Computed values

Calculations on the neutral point defect Ta_{Si} in TaNb₂SiC₄ (P3m1) (calculated in a cell of 32 atoms) with HSE06 hybrid DFT yield a density of states N(E) averaged over approximately EF ± 0.4 eV of 0.309 states/eV per atom.

With r2SCAN meta-GGA, we obtain for the point defect Fe_{Al} (next to 6 Al, 3 Co, 2 Rh and 3 Ru) in RuRhCoAl₃ (P3m1) (1 of 18 replaced) (remark: doubtful) a density of states N(E) averaged over approximately EF ± 0.4 eV of 0.228 states/eV per atom, a degree of spin polarisation around EF of 1.75 %, a net μ_spin per cell of 4.231 μ_B and a largest local magnetic moment (spin contribution) of 3.234 μ_B.

With r²SCAN+SOC, we obtain for the neutral point defect Ge_{Te} (site 2 of 2) in Y₈GaGe₃Te₄ (R-3m) (calculated in a cell of 32 atoms) a density of states N(E) averaged over approximately EF ± 0.4 eV of 0.478 states/eV per atom.

With vdW-DF3-opt2, we obtain for the point defect Sb_{Mo} in TaMoN (P4/nmm) (25% Sb-doped) a density of states N(E) averaged over approximately EF ± 0.4 eV of 0.411 states/eV per atom.

With AM05, we obtain for Co substituting for Sc in rock-salt ScSe (Fm-3m) (1 in 16) a density of states N(E) averaged over approximately EF ± 0.4 eV of 0.560 states/eV per atom.

Calculations on a nanosheet of HfSeTe with GGA-PBEsol yield a density of states N(E) averaged over approximately EF ± 0.4 eV of 0.200 states/eV per atom.

Calculations on the point defect Pd_{Ru} (site 1 of 3) in Sc₆Ru₅Fe (C2/m) (1 of 10 replaced) with HSE06 hybrid DFT yield a density of states N(E) averaged over approximately EF ± 0.4 eV of 0.407 states/eV per atom, a degree of spin polarisation around EF of -8.01 %, a net μ_spin per cell of 5.107 μ_B and a largest local magnetic moment (spin contribution) of 3.182 μ_B.

Calculations on NbRhPtPd (I-4m2) with AM05 yield a density of states N(E) averaged over approximately EF ± 0.4 eV of 0.706 states/eV per atom.

With HSE06 hybrid DFT, we obtain for L12 MgPt₃ a density of states N(E) averaged over approximately EF ± 0.4 eV of 0.642 states/eV per atom, a Voigt–Reuss–Hill shear modulus of 92.02 GPa, a VRH-averaged elastic modulus E of 240.0 GPa, a second-order elastic constant C11 of 291.3 GPa, a second-order elastic constant C12 of 160.7 GPa and a second-order elastic constant C44 of 115.8 GPa.

Calculations on the neutral point defect Hᵢ in Cu₃Al (P6₃/mmc) (calculated in a cell of 24 atoms) with GGA-PBEsol yield a density of states N(E) averaged over approximately EF ± 0.4 eV of 0.288 states/eV per atom.

With LDA (VWN), we obtain for the point defect In_{Sn} in Cr3Si-type Mo₃Sn (1 of 8 replaced) a density of states N(E) averaged over approximately EF ± 0.4 eV of 0.587 states/eV per atom.

With r2SCAN meta-GGA, we obtain for the neutral point defect Zn_{Ni} in NiZnGa (P4₂/mmc) (calculated in a cell of 24 atoms) a density of states N(E) averaged over approximately EF ± 0.4 eV of 0.340 states/eV per atom.

With GGA-PBEsol, we obtain for the neutral point defect Oᵢ in TaCrP (P31m) (calculated in a cell of 27 atoms) a density of states N(E) averaged over approximately EF ± 0.4 eV of 0.556 states/eV per atom, a net μ_spin per cell of 0.000 μ_B and a largest local magnetic moment (spin contribution) of 0.000 μ_B.

With GAM, we obtain for a neutral N vacancy (next to 2 Hf and 3 Zr) in Hf4Zr3N8 (C2/m) (30-atom cell) a density of states N(E) averaged over approximately EF ± 0.4 eV of 0.239 states/eV per atom.

With r2SCAN meta-GGA, we obtain for the point defect Ga_{Si} in Cu₄NiSi₂S₇ (P1) (1 of 4 replaced) a density of states N(E) averaged over approximately EF ± 0.4 eV of 0.366 states/eV per atom, a degree of spin polarisation around EF of -10.41 %, a net μ_spin per cell of 3.72 μ_B and a largest local magnetic moment (spin contribution) of 1.147 μ_B.

With GAM, we obtain for ScCo2C (P6222) a density of states N(E) averaged over approximately EF ± 0.4 eV of 0.879 states/eV per atom.

Calculations on a sheet of Nb2WS4Se2 with r2SCAN meta-GGA yield a density of states N(E) averaged over approximately EF ± 0.4 eV of 0.604 states/eV per atom.

Calculations on a neutral Sn-on-Cu antisite (site 3 of 3) in NiAu4Cu3Sn4 (Pmmm) (24-atom cell) with HSE06 hybrid DFT yield a density of states N(E) averaged over approximately EF ± 0.4 eV of 0.293 states/eV per atom.

With HSE06 hybrid DFT, we obtain for the point defect N_{O} in Y₄O (Pm-3m) (1 of 8 replaced) a density of states N(E) averaged over approximately EF ± 0.4 eV of 1.058 states/eV per atom.

Calculations on the neutral point defect Laᵢ in La₂Ni₄InGa₃ (P-4m2) (calculated in a cell of 30 atoms) with HSE06 hybrid DFT yield a density of states N(E) averaged over approximately EF ± 0.4 eV of 0.447 states/eV per atom.

With HSE06 hybrid DFT, we obtain for SrAgCuGe2 (I-4m2) a density of states N(E) averaged over approximately EF ± 0.4 eV of 0.280 states/eV per atom, a Voigt–Reuss–Hill shear modulus of 38.99 GPa, a VRH-averaged elastic modulus E of 98.52 GPa, a second-order elastic constant C11 of 127.0 GPa, a second-order elastic constant C12 of 22.90 GPa and a second-order elastic constant C13 of 51.11 GPa.

With GGA-PBEsol, we obtain for the point defect Sn_{Co} (12-fold site) in gamma′-Co₄N (1 of 32 replaced) a density of states N(E) averaged over approximately EF ± 0.4 eV of 1.187 states/eV per atom, a degree of spin polarisation around EF of -66.59 %, a net μ_spin per cell of 44.75 μ_B and a largest local magnetic moment (spin contribution) of 1.932 μ_B.

Calculations on TaNb2W5 (I4/mmm) with HSE06 hybrid DFT yield a density of states N(E) averaged over approximately EF ± 0.4 eV of 0.464 states/eV per atom.

Calculations on CaCu₆Sb₄ (P3) with r²SCAN+SOC yield a density of states N(E) averaged over approximately EF ± 0.4 eV of 0.357 states/eV per atom.